Si(nPr)Cl3 adsorbed on bare θ-TaN(0001), ending in Ta, coverage 1.12 per nm², intact by rev-vdW-DF2 (remark: the surface is metastable, as it has a lower form; at best metastable, as a reacted form is lower in r2SCAN+rVV10) -> shortest Cl(adsorbate)-Ta(surface) bond length 2.68 Å